Simulation summary

1. MoSe₂ (molybdenum(IV) selenide) [R3m], carriers: electrons: PBEsol, with HSE06's band energies (remark: not converged) μn from full matrix elements, maximum over axes 560 cm² V⁻¹ s⁻¹, in-plane (basal) mobility of electrons in a uniaxial crystal 390 cm² V⁻¹ s⁻¹, electron mobility μn parallel to c (tetragonal, trigonal or hexagonal symmetry) 560 cm² V⁻¹ s⁻¹, electron mobility weighted by the density-of-states effective mass to the power 3/2 550 cm² V⁻¹ s⁻¹, electron momentum relaxation time 130 fs